crystal & case & method & remark & result \\
\hline
clean m-HfO2(001) & F atom (in F3Si; bonded to Si; one of 2 alike) of reacted SiF4 (split into F3Si (on Hf and O) and F (on Hf)), coverage 0.95 × 10¹⁴ cm⁻² & r²SCAN+rVV10 & the surface is metastable, as it has a lower form; other products may be lower & r(F-Si) 1.56 angstrom; perpendicular height above the outermost heavy atom of the adsorbate-free substrate 2.0 angstrom \\
sinoite (disilicon dinitride oxide) & F–P complex (F(O)–P(Si)), C1 geometry, q = -2 & RPBE at r²SCAN's lattice & - & F–Si bond length at the defect 1.593 angstrom \\
zinc-blende SiGe & P–F complex (P(Si)–F(i)), ordered phase of the alloy, net charge 0, Cs point symmetry & HSE06 at r²SCAN's lattice & - & F–Si bond length at the defect (64-site supercell, single k-point) 1.810 angstrom; average P–Ge bond length (4 bonds of the defect P, 64-site supercell, single k-point) 2.426 angstrom \\
F-terminated Si(100)-(2×1) (one F per dimer atom) & surface F atom (bonded to Si, and to Zr of the adsorbate; level with the adsorbate-free surface's top heavy atom; one of 2 alike) beside intact adsorbed ZrCl4, coverage 0.85 × 10¹⁴ cm⁻² & r²SCAN+rVV10 & at best metastable, as a reacted form is lower & r(F-Si) 1.63 angstrom; r(F_surf–Zr_ads) 2.68 angstrom \\